compound  space group  method  magnetic moment [μB per atom]
MgMnMo2N4  P2/c  r2SCAN  0.0
Sc10As3Se3  P-62m  r2SCAN  0.0
Os2MnAl  Fm-3m  r2SCAN  0.0
MgMn4O8  R-3m  r²SCAN+U  0.3
NaSrMnH6  F-43m  r2SCAN  0.0
K3Na3CuBr8  C2/m  r²SCAN+rVV10  0.0
LiMn2SnO6  P1  r²SCAN+U  0.7
Ba2YbInSe5  Cmc2_1  r²SCAN+rVV10  0.0